| formula | symmetry | case | theory | remark | energy difference ΔE with respect to the P4/mmm arrangement having 33% dissimilar-atom pairs [meV/atom] |
|---|---|---|---|---|---|
| Ba<sub>2</sub>FeTaO<sub>6</sub> (barium iron tantalate) | #123 | P4/mmm order with 67% unlike pairs | mBEEF | not the ground state; doubtful: it includes the strain energy of another functional's geometry | -10.92 |
| Zr2MnRh | Immm | - | r2SCAN-L | doubtful: it includes the strain energy of another functional's geometry | 43.60 |